- Mg2SiO4 (space group P-3m1, #164), (0001) in-plane biaxial strain of -1.6%: hybrid DFT (HSE06) theoretical band gap Eg 6.8 eV; vs measured: unstrained Mg2SiO4 (forsterite, Pnma): band gap = 8.4 eV (single crystal)
- Co4CuAl5 (space group R-3m, #166), (0001) in-plane biaxial strain of +2%: DFT (PBEsol) near-Fermi-level density of states (DOS, window half-width ≈ 0.2 eV) 0.585 states/eV per atom, energy relative to the unstrained structure 11.28 meV atom⁻¹, average in-plane stress (σxx + σyy)/2 (tensile > 0) 7.526 GPa
- Ti6IrBi (space group Pm-3, #200): hybrid DFT (HSE06) theoretical band gap Eg 0.0 eV
- Pd8CuAgIn6 (space group I4/mmm, #139): DFT (LDA) (remark: doubtful: it includes the strain energy of another functional's geometry) E_form -0.4 eV atom⁻¹